Calculated properties

BaCuBiS3 (P21/m, No. 11) was studied in DFT (r2SCAN), where its mean distance from the Cu site to its 6 nearest neighbours equals 2.504 Å.
Within DFT (PBEsol), Mg2CuHg3O6 (C2/m, No. 12) is found to have a mean distance from the Cu site to its 6 nearest neighbours of 2.080 Å.
Within hybrid DFT (HSE06), Cu2Nb2O7 (C2/m, No. 12) is found to have a mean distance from the Cu site to its 6 nearest neighbours of 2.206 Å.